zinc-blende InP [F-43m], Mg on In's site next to Sn on In's site, charge 0 by r2SCAN (remark: such values missed their lab check, which had only other elements; one k-point can split like atoms by about 0.3 eV) → P 2p binding energy shift relative to defect-free bulk in the initial-state approximation (single atom 1.4 Å from the defect centre) -0.01 eV, P 2p BE(defective) − BE(pristine), initial state only, 2-atom mean for the lower-valued of 2 kinds of site at 3.3 Å from the defect centre -0.47 eV, P 2p BE(defective) − BE(pristine), initial state only, 2-atom mean for the higher-valued of 2 kinds of site at 3.3 Å from the defect centre 0.38 eV, initial-state contribution to the In 3d XPS binding-energy shift from the pristine crystal, averaged over 4 atoms 3.6 Å from the defect centre 0.03 eV, initial-state P 2p core-level binding-energy shift relative to the perfect crystal (single atom 4.4 Å from the defect center, lower value of the 2 inequivalent sites at that distance) -0.50 eV, initial-state ΔE$_{B}$(P 2p) w.r.t. perfect crystal (one atom at r = 4.4 Å from defect center, higher-valued of 2 site types at this r) 0.41 eV
zinc blende GaP, ($\mathrm{V_{Ga}}$ + $\mathrm{Mg_{Ga}}$) complex, q = -2 by r2SCAN (remark: such values missed their lab check, which had only other elements; one k-point can split like atoms by about 0.3 eV) → P 2p binding energy shift relative to defect-free bulk in the initial-state approximation (single atom 1.5 Å from the defect centre) -0.11 eV, initial-state contribution to the P 2p XPS binding-energy shift from the pristine crystal, averaged over 2 atoms 2.8 Å from the defect centre -1.40 eV, initial-state contribution to the P 2p XPS binding-energy shift from the pristine crystal, averaged over 2 atoms 3.2 Å from the defect centre -1.17 eV, initial-state contribution to the Ga 2p XPS binding-energy shift from the pristine crystal, averaged over 2 atoms 3.3 Å from the defect centre -0.43 eV, initial-state contribution to the Ga 2p XPS binding-energy shift from the pristine crystal, averaged over 2 atoms 3.4 Å from the defect centre -0.91 eV, P 2p binding energy shift relative to defect-free bulk in the initial-state approximation (single atom 3.4 Å from the defect centre) 0.36 eV